Simulation summary

## Cd5Pb3Sn2Se4Te6 (C2)
HSE results
remark: doubtful: it includes the strain energy of another functional's geometry
formation enthalpy: -0.4 eV per atom